formula; space group; case; functional; remark; result
a-InGaZnO (In:Ga:Zn = 3:1:1); -; "In atom (bonded to 4 O; to 5 O without the defect; 2.02 Å from the defect) at an O vacancy (charge +2; the missing O was bonded to 2 In and 1 Ga; nearest metals Ga at 1.8 Å, In at 2.0 Å, In at 2.5 Å, In at 3.4 Å and Zn at 3.5 Å)"; HSE06 on r²SCAN geometries; "such values missed their lab check, which had only other elements; a learned potential made the glass; includes a lasting rearrangement of the glass"; C_Q (e²qQ/h) of ¹¹⁵In -445 MHz
step MoO₂Br₂* + Si* → MoO₂Br* + SiBr* on Si-terminated Mo₃Si(110) at a pre-existing Si coverage of 17.7 per nm²; -; simulation cell of 1.35 nm² in the surface plane; harmonic transition-state theory on RPBE//rev-vdW-DF2; "the surface itself rearranges; an adsorbed state may be short-lived; the layer rearranges into a higher form than its reference, and a lower one may exist; the search may have missed a lower arrangement of the layer; a lower path, on which other bonds change too, may exist; a lower minimum lies just before the saddle"; "common logarithm of the rate constant of the forward reaction in s⁻¹ per site, at 200 °C and unit coverages 3.0; common logarithm of the rate constant of the forward reaction in s⁻¹ per site, at 300 °C and unit coverages 4.6; common logarithm of the rate constant of the forward reaction in s⁻¹ per site, at 400 °C and unit coverages 5.8"
outward diffusion of O at the stepped Ru(10-15) surface; -; the most weakly bound atom of an adsorbed layer of 14.8 O atoms/nm² (15 per cell), with the others left on the surface, from its most stable site up to 2.15 Å deep to that on the surface; r²SCAN+rVV10 on rescaled rev-vdW-DF2 geometries; "not checked against measurements; the highest saddle may be that of a move along the surface"; overall activation energy (no ZPE) 0.73 eV
RhSi; Pnma; Ti on Si's site, rich limits set by the pure elements or spontaneous vacancies, ignoring other compounds; r2SCAN meta-GGA; not checked against measurements; "Ti impurity formation energy in the Rh-rich limit, referenced to bulk Ti -0.71 eV; Ti impurity formation energy in the Si-rich limit, referenced to bulk Ti 0.99 eV"
aqueous Si(OH)2-Ge on an edge of a ten-atom cage cut from silicon and capped with H, as on a (100) face, with Si elsewhere; -; before the bond indicated by the dash is attacked; ωB97M-V/SMD//B3LYP-D4; -; "Si(central)–Ge(leaving) Wiberg index 0.89; q_IAO(central Si) 1.15 e; IAO charge on the leaving Ge -0.18 e; HOMO eigenvalue -8.875 eV; lowest unoccupied MO energy (orbital may be spatially diffuse) 0.431 eV"
Q³ α-cristobalite SiO₂(101) surface (4.9 SiOH nm⁻²); -; band of the bend of OH bonded to Si and Y (one mode per cell) at the reacting site before the step Y-O-H* + HfCl4 → Y-O-HfCl3* + HCl (earlier: YCp3 binds at O-H and loses Cp as CpH, then H2O replaces the grafted group's Cp with OH, releasing CpH (twice)), lateral cell size 1.6 nm²; r²SCAN+rVV10; "such values missed their lab check in r2SCAN+rVV10; one OH had gained or lost an atom beforehand, which the equation doesn't show; noisy force constants"; harmonic vibrational frequency 919 1/cm
Si vacancy with added 3 H near the interface of HfO2/SiO2 on Si(001); -; 3.0 Å deep in Si, interface 1, top SiO₂/Si(001) interface; r2SCAN meta-GGA; "one site in one model; not checked against measurements"; binding energy w.r.t. 3 gas-phase H atoms (positive when bound), Fermi level at the conduction band edge of Si 9.02 eV
*Co(CO)₄ decomposition to *Co(CO)₃ + *CO over the Si-terminated (111) facet of CoSi₂ already covered by 8.1 Cl adatoms per nm²; -; simulation cell of 1.12 nm² in the surface plane; harmonic transition-state theory on rev-vdW-DF2; "this method missed its lab check on clean surfaces' barriers; the surface itself rearranges; may be too fast, as any rise to the separated fragments isn't counted"; "base-10 logarithm of the forward reaction rate constant in s⁻¹ at 200 °C 1.2; base-10 logarithm of the forward reaction rate constant in s⁻¹ at 300 °C 3.4; base-10 logarithm of the forward reaction rate constant in s⁻¹ at 400 °C 5.0; log10 of the reactive sticking probability at 300 °C, assuming no blocking by the layer -10.9"
H-saturated Ge(100)-(2×1) dimer surface, one H per dimer atom; -; reaction Ge-H* + ZrCl4 → Ge-ZrCl3* + HCl (ligand exchange on a hydrogen-ended surface), 1.28 nm² slab cell; RPBE//r²SCAN+rVV10; not checked against measurements; "barrier height referenced to the adsorbed state 1.35 eV; transition-state energy relative to the separated reactants 1.86 eV; activation energy of the reverse reaction starting from the adsorbed products 0.23 eV; energetic span of the reaction path, desorption included (largest rise from any state to a later one) 1.86 eV"
one extra water molecule, undissociated or as two hydroxyl groups, in amorphous Ga-Zn oxide with Ga:Zn = 1:1; -; -; r2SCAN meta-GGA; "a learned potential made the glass; not checked against measurements, and a related check on crystals missed"; standard deviation over sites neighbouring voids of the molecule → 2 OH dissociation energy 0.28 eV
Al₃Ni₂; #164; Os diffusion via vacancies, Al-site species + V_Al pair, chemical-potential range cut off by elemental precipitation or spontaneous vacancies, stability against other compounds not imposed; optB86b-vdW on r²SCAN geometries; "the same calculation in r2SCAN missed its lab check; diffusion in real samples may be far faster"; "activation energy of diffusion with equilibrium vacancies, Ni-rich 3.03 eV; activation energy of diffusion with equilibrium vacancies, Al-rich 4.06 eV"
BaTiO₃(001) slab in the tetragonal P4mm phase between two O-terminated RuO₂(110) contacts held at equal potential; -; 11 cation planes thick, ending in BaO, rutile RuO2 strained to fit the film, single domain, polarity named as it started, at the interface that the polarization points toward; r²SCAN+rVV10; "not checked against measurements; the film didn't stay uniform, so its phase and any polarization are only the starting ones; an interface reacted"; "areal density of contacts between barium in the film and ruthenium in the electrode 16.5 per nm²; shortest distance from a film barium atom to an electrode ruthenium atom 3.31 angstrom; average contact length d_avg from barium in the film to ruthenium in the electrode 3.82 angstrom"